First-principles data

PBE0-D4//rev-vdW-DF2 run on solid Mo(C5H4tBu)2H2, molecular crystal, space group P-1, 2 formula units per primitive cell (remark: the same calculation in rev-vdW-DF2 missed its lab check on differences between like compounds) finished: molar enthalpy of sublimation at T = 298 K = 98.6 kJ mol⁻¹
r2SCAN+rVV10//rev-vdW-DF2 run on solid Pb(C9H10NS2)2 (C9H10NS2 has SMILES CN(Cc1ccccc1)C(=S)[S-]), molecular crystal, space group P2/c, Z = 2 in the primitive cell (remark: the same calculation in rev-vdW-DF2 missed its lab check on differences between like compounds) finished: molar enthalpy of sublimation at T = 298 K = 211.6 kJ mol⁻¹
r2SCAN-D4//rev-vdW-DF2 run on solid Mo(C5H5)(allyl)(CO)2, hypothetical molecular crystal isostructural with the Cr analogue, space group P21/c, 8 f.u. per primitive cell, ordered approximation to a disordered crystal (remark: the same calculation in rev-vdW-DF2 missed its lab check on differences between like compounds) finished: molar enthalpy of sublimation at T = 298 K = 81.4 kJ mol⁻¹
r2SCAN+rVV10//rev-vdW-DF2 run on the sublimation 1/2 Au2(C10H17N2)2(s) → AuC10H17N2(g) (C10H17N2 has SMILES CC1(C)CC2CC(C)(C)[N-]C2=N1), molecular crystal, space group Pbca, 4 formula units per primitive cell (remark: the same calculation in rev-vdW-DF2 missed its lab check on differences between like compounds) finished: molar enthalpy of sublimation at T = 298 K = 363.1 kJ mol⁻¹